Calculated properties

amorphous SiO2 film surface with an areal OH density of 4.1/nm², reaction O-H* + HfCl4 → O-HfCl3* + HCl at a full inhibitor layer of butanoic acid (bound by nPrCOOH + OH* → C4H7O2* + H2O; 3.4 per nm²), less one molecule per cell,, surface cell area 1.45 nm², p = 10 Pa by transition-state theory on optB88-vdW//r2SCAN+rVV10 (remark: not checked against measurements; an unconfirmed saddle; one patch of a glass that a learned potential made; the separated products may be too high; the slab has a lower form; with estimated vibrations) -> log₁₀ of the net reaction rate per surface site (s⁻¹) at 150 °C, side reactions ignored 2.5, log₁₀ of the net reaction rate per surface site (s⁻¹) at 250 °C, side reactions ignored 4.1, log₁₀ of the net reaction rate per surface site (s⁻¹) at 350 °C, side reactions ignored 4.1